Computed values

Crystal  Space group  Case  Functional  Remark  Energy released on relaxing charge state +2 from the equilibrium geometry of charge state +1 to its own [eV]  Energy released on relaxing charge state +1 from the equilibrium geometry of charge state +2 to its own [eV]
zinc-blende GaAs  F4̄3m  nearest-neighbor Si_Ga–V_As pair, spin-polarized, total moment 0 μB at charge state +2 and 1 μB at charge state +1, not the lowest-energy structure but a metastable one at charge state +2  HISS  one charge is never the lowest (negative U); the pair isn't bound at some charges; such values missed their lab check  1.19  0.27